Simulation summary

| formula | case | method | remark | ¹⁷O QCC (C_Q) [MHz] |
|---|---|---|---|---|
| amorphous Ga-Zn-O with Ga:Zn = 1:5 | O atom (bonded to 4 Zn at 1.95 to 2.08 Å) (the lower in coupling of 2 such), defect-free, quenched sample 4 | HSE06 on r2SCAN geometries | such values missed their lab check; a learned potential made the glass | -1.63 |